Q: What does DFT (LDA) give for perovskite BaTiO3 with 1 Y for Ba and 1 Al for Ti in 8 formula units (one quasi-random cell, stress-free, space group Cm, pseudocubic axes a ≤ b ≤ c) (remark: not checked against measurements; the cell is polar, so this may be a frozen ferroelectric's response; includes local shifts around the defects)?
A: The point-charge polarization with formal ionic charges is 18.3 μC/cm².

Task: estimate the r2SCAN+rVV10 result for perovskite (BaZrO3)_8 containing 1 substitutional Mg at Ba positions (stress-free, space group Amm2, pseudocubic axes a ≤ b ≤ c) (remark: not checked against measurements; the cell is polar, so this may be a frozen ferroelectric's response; includes local shifts around the defects).
Answer: point-charge polarization with formal ionic charges 17.1 μC/cm²

Q: What does DFT (LDA) give for perovskite BaTiO3 with 2 Na substituting for Ba and 1 O vacancy per 8 formula units (lowest-energy ordering sampled, stress-free Pm structure, pseudocubic axes labeled so that a ≤ b ≤ c) (remark: not checked against measurements; the cell is polar, so this may be a frozen ferroelectric's response; includes local shifts around the defects)?
A: The point-charge polarization with formal ionic charges is 18.3 μC/cm².

Q: What does DFT-PBEsol give for perovskite SrTiO3 with 2 Bi for Sr and 2 Sc for Ti in 8 formula units (one quasi-random cell, stress-free, space group Cc, pseudocubic axes a ≤ b ≤ c) (remark: not checked against measurements; the cell is polar, so this may be a frozen ferroelectric's response; omits the quantum motion that keeps real SrTiO3 non-polar; includes local shifts around the defects)?
A: The point-charge polarization with formal ionic charges is 31.7 μC/cm².